DFT results

bare, unpassivated (-111) surface of the monoclinic polymorph of HfO2, F atom (bonded to Mo; F-Mo 1.84 Å) of intact adsorbed MoF6, surface coverage 0.76 nm⁻²
functional: r²SCAN+rVV10
remark: at best metastable, as a reacted form is lower
vertical position with respect to the top non-H surface atom prior to adsorption: 2.9 Å

α-cristobalite SiO2 (101) with silanol number α_OH = 4.9 nm⁻² (single silanols), Cl atom (in CHCl3MoO2; bonded to Mo; Cl-Mo 2.29 Å; one of 2 alike) of the adsorbed product of the step O-MoCl4* + HCOOH → O-MoCl3(O2CH)* + HCl (earlier: MoCl5 binds at O-H and loses Cl as HCl), surface coverage 0.61 nm⁻²
functional: r²SCAN+rVV10
remark: the product may have lower forms
vertical position with respect to the top non-H surface atom prior to adsorption: 1.3 Å

non-crystalline Al2O3 carrying 7.2 fluorine atoms per nm² of surface, F atom (bonded to Mo; F-Mo 1.82 Å; one of 4 alike) of intact adsorbed MoF6, surface coverage 0.90 nm⁻²
functional: r²SCAN+rVV10
remark: one small patch, and a learned potential made the glass; the surface is metastable, as it has a lower form; at best metastable, as a reacted form is lower
vertical position with respect to the top non-H surface atom prior to adsorption: 2.6 Å

silicon (100) surface in the 2×1 reconstruction with one hydrogen atom bonded to each dimer atom, Cl atom (bonded to Nb; Cl-Nb 2.26 Å) of intact adsorbed NbCl5, surface coverage 0.85 nm⁻²
functional: r²SCAN+rVV10
vertical position with respect to the top non-H surface atom prior to adsorption: 5.4 Å

pristine (010) facet of Pnma NiSi (smallest lattice constant b), Ti atom (in Cl3Ti; bonded to 3 Cl, and to 3 Si and 4 Ni of the surface) of reacted TiCl4 (split into Cl3Ti (on Ni and Si) and Cl (on Si)), surface coverage 0.89 nm⁻²
functional: r²SCAN+rVV10
remark: the thin slab distorts; the surface is metastable, as it has a lower form; other products may be lower
vertical position with respect to the top non-H surface atom prior to adsorption: 0.9 Å